amorphous InGaZnO₄ cooled from the melt at 3 K/ps, O atom (bonded to 2 In and 1 Ga; to 2 In, 1 Ga and 1 Zn without the defect; 3.16 Å from the defect) at an O vacancy holding one H (charge +1; as H on metal; the missing O was bonded to 1 In, 1 Ga and 2 Zn; nearest metals Zn at 1.7 Å, Zn at 1.8 Å, Ga at 2.1 Å, In at 3.0 Å and Zn at 3.2 Å) by r2SCAN meta-GGA (remark: such values missed their lab check; a learned potential made the glass; includes a lasting rearrangement of the glass) -> ¹⁷O quadrupole coupling constant (C_Q) 4.65 MHz, EFG tensor asymmetry 0.41